Calculated properties

Hf(CH2) adsorbed on Si-terminated HfSi(210) (axes b < c < a); rev-vdW-DF2 (remark: this method missed its lab check); formation energy relative to Hf(s), CH₄(g) and H₂(g) 1.65 eV
an extra Ta atom in amorphous TiB2, relaxed from the largest voids, mean over sites; PBEsol on r²SCAN geometries (remark: not checked against measurements; a learned potential made the glass; the glass settled further at some sites); insertion energy relative to bulk Ta -1.45 eV